First-principles data

- AlGe8Sb (R3m), (01-15) facet: r2SCAN+rVV10 surface energy σ 1.12 J/m^2
- Sn2Na2Rb2Sb2BrCl (R3m), (10-14) facet: r²SCAN (remark: may be polar) surface energy σ 0.34 J/m^2
- silver indium sulfide (AgInS2) (R-3m), (11-20) facet: r²SCAN surface energy σ 0.38 J/m^2
- AlSiCN (P3m1), (10-10) surface: r²SCAN (remark: may be polar) surface energy σ 2.79 J/m^2
- Li10Au3Zn4GaAl2As10 (C2), (10-1) surface: r²SCAN surface energy σ 0.53 J/m^2
- y-Y2Si2O7, (001) facet: r²SCAN surface energy σ 1.08 J/m^2
- intermetallic BaSrHgSn (F-43m), (331) facet: r²SCAN surface energy σ 0.55 J/m^2
- KAg3Au2 (P6/mmm), (20-21) surface: r²SCAN surface energy σ 0.71 J/m^2
- LaSeS (P4bm), (211) facet: r²SCAN surface energy σ 0.55 J/m^2
- barium aluminum germanide (BaAlGe) (P-6m2), (0001) facet: r²SCAN surface energy σ 0.81 J/m^2
- yttrium magnesium aluminum carbide (YMg5Al9C10) (Cm), (101) facet: r²SCAN (remark: may be polar) surface energy σ 1.98 J/m^2
- SnGe2O6 (P-31m), (10-11) facet: r²SCAN surface energy σ 1.33 J/m^2